Q: What does HSE06 on r2SCAN+rVV10 geometries give for an unsupported 6-cation-layer Hf0.5Zr0.5O2 (010) slab cleaved from the centrosymmetric orthorhombic Pbcn phase (indices based on a 4.9 × 5.7 × 5.2 Å unit cell, layered Hf/Zr ordering, 1 adsorbed H2O per face, 26 Å² surface cell) (remark: not checked against measurements; it may have no barrier to the lower form; sensitive to the arrangement of H; only metastable; the k-mesh can miss a band edge)?
A: The electron affinity from the bulk band edge for the surface with the higher vacuum level is 2.35 eV and the electron affinity E_vac − EC (bulk EC, lower of the two faces' vacuum levels) is 1.99 eV.

Q: What does one-shot HSE06 on r2SCAN+rVV10 orbitals and geometries give for an isolated slab with 5 metal-atom layers built from bulk P21/c ZrO2 in the (-111) orientation (2-by-1 cell, both faces clean) (remark: not checked against measurements; the k-mesh can miss a band edge)?
A: The electron affinity from the bulk CBM, averaged over both surfaces is 2.58 eV.

Q: What does r2SCAN+rVV10 give for a substrate-free HfO2 film 6 cation layers thick, cut parallel to the (001) plane of the tetragonal P42/nmc crystal (2 adsorbed HCl per face per 25 Å² surface unit cell, indices based on a 3.6 × 3.6 × 5.2 Å unit cell) (remark: not checked against measurements; sensitive to the arrangement of H; the k-mesh can miss a band edge)?
A: The electron affinity from the bulk CBM, averaged over both surfaces is 4.03 eV.

Q: What does r2SCAN+rVV10 give for a free-standing (110)-cut slab of CaF₂-type CeO2 (Fm-3m) containing 8 cation planes (1 × (O → 2 F) per face per cell, cell area 42 Å²) (remark: not checked against measurements; the k-mesh can miss a band edge)?
A: The electron affinity from the bulk CBM, averaged over both surfaces is 5.65 eV.

Q: What does one-shot HSE06 on r2SCAN+rVV10 orbitals and geometries give for a free-standing wurtzite (P6_3mc) GaN(0001) slab with 4 cation layers (2×2 lateral cell of 35 Å², positive face decorated with OH⁻ and negative face with H⁺, 3 per face per cell) (remark: not checked against measurements; sensitive to the arrangement of H; the k-mesh can miss a band edge)?
A: The E_vac − E_CBM(bulk) at the positive polar face is 2.41 eV and the electron affinity χ of the negatively poled surface, referenced to the bulk conduction band minimum is 1.72 eV.

Task: estimate the one-shot HSE06 on r2SCAN+rVV10 orbitals and geometries result for an unsupported (100) nanosheet of 8 cation layers taken from the Pbcn polymorph of GeO2 (isostructural with α-PbO2) (bare slab, Miller indices for a 4.3 × 5.3 × 4.8 Å cell) (remark: not checked against measurements; the k-mesh can miss a band edge).
Answer: electron affinity from the bulk CBM, averaged over both surfaces 6.15 eV

Task: estimate the r2SCAN+rVV10 result for a β-Ga2O3(001) slab in vacuum (6 cation layers, bulk space group C2/m) (indexed on a 12.2 × 3.0 × 5.8 Å cell, 2×1 cell, with 2 × (O replaced by NH) on each face per 37 Å² cell) (remark: not checked against measurements; sensitive to the arrangement of H; the k-mesh can miss a band edge).
Answer: electron affinity from the bulk CBM, averaged over both surfaces 4.42 eV

Task: estimate the one-shot HSE06 on r2SCAN+rVV10 orbitals and geometries result for a free-standing wurtzite (P6_3mc) ZnO(11-20) slab with 10 cation layers (nothing adsorbed on either face) (remark: not checked against measurements; the k-mesh can miss a band edge).
Answer: electron affinity from the bulk CBM, averaged over both surfaces 4.73 eV

Task: estimate the HSE06 on r2SCAN+rVV10 geometries result for a freestanding Al2O3 thin film with (100) surfaces and 3 cation layers derived from the bulk θ structure (C2/m) (bare slab, Miller indices for a 11.8 × 2.9 × 5.6 Å cell) (remark: not checked against measurements; the k-mesh can miss a band edge).
Answer: electron affinity from the bulk band edge for the surface with the higher vacuum level 3.87 eV and electron affinity E_vac − EC (bulk EC, lower of the two faces' vacuum levels) 1.18 eV

Task: estimate the one-shot HSE06 on r2SCAN+rVV10 orbitals and geometries result for an isolated slab of 10 cation layers cleaved from bulk brookite TiO2 parallel to (001) (bare slab, Miller indices for a 9.2 × 5.4 × 5.1 Å cell) (remark: not checked against measurements; one-shot gaps come out too wide in this compound; the k-mesh can miss a band edge).
Answer: electron affinity from the bulk CBM, averaged over both surfaces 3.93 eV